Computed values

Crystal  System  Theory  Remark  Result
reaction Ru(C6H6)* → Ru* + C6H6* on Al-terminated RuAl(100) precovered with 9.3 Al per nm²  1.07 nm² cell  rev-vdW-DF2  this method puts whole depositions too far uphill  reaction energy with each species adsorbed separately 0.82 eV
amorphous SiOCN containing 11 atomic percent hydrogen (modeled as Si40O40N18C10H14)  reaction Si-O + H2S → Si-SH + H-O of one molecule with one Si-O bond, at one 1.63 Å bond picked for a low transition state, with the attacked Si bonded to 4 O, and the leaving O to 2 Si at an angle of 156° to the bond  rev-vdW-DF2 on r²SCAN+rVV10 geometries  the same calculation in r2SCAN+rVV10 missed its lab check on reaction energies; the glass is a bond-switching model  ΔrE relative to the infinitely separated molecule and glass, negative if exoergic 0.25 eV
Mo(PF3)5(ads) → Mo(PF3)4(ads) + PF3(ads) on Mo5Si3(110) with Si termination  -  rev-vdW-DF2  this method puts whole depositions too far uphill  reaction energy with each species adsorbed separately -1.25 eV
Hf(NH)Cl3* dissociation to Hf(NH)Cl2* + Cl* on the HfN(100) surface exposing both Hf and N  -  rev-vdW-DF2  this method puts whole depositions too far uphill  reaction energy with each species adsorbed separately 0.78 eV
CH3NH(ads) → CH3(ads) + NH(ads) on Ni2Al3(10-11) with Al termination  -  r²SCAN+rVV10//rev-vdW-DF2  not checked against measurements  reaction energy with each species adsorbed separately -0.85 eV
OH-terminated amorphous Ta2O5 (4.7 OH/nm²)  reaction O-H* + O-TiCl3* → (O)2TiCl2* + HCl (later ligand exchange; following O-H* + TiCl4 → O-TiCl3* + HCl; the grafted Ti is bonded to two O and one OH of the surface), 1.27 nm² cell  rev-vdW-DF2//r²SCAN+rVV10  not checked against measurements; may be largely strain; one patch of a glass that a learned potential made  reaction energy including product desorption 0.52 eV; reaction energy, final state = products on the surface before desorption 0.29 eV; E_des (product) 0.23 eV
SiH3Cl* → SiH3* + Cl* over Si-terminated Mo3Si(110) in the presence of 3.0 CO per nm²  1.35 nm² cell  r²SCAN+rVV10//rev-vdW-DF2  not checked against measurements  reaction energy with each species adsorbed separately 0.01 eV
the reaction Al(CH3)3* → Al(CH3)2* + CH3* on Al-terminated θ-CuAl2(001) precovered with 3.8 (Cp) per nm²  1.83 nm² cell  RPBE//rev-vdW-DF2  this method puts whole depositions too far uphill; the surface itself rearranges; an adsorbed state may be short-lived; the search may have missed a lower arrangement of the layer  reaction energy with each species adsorbed separately 1.51 eV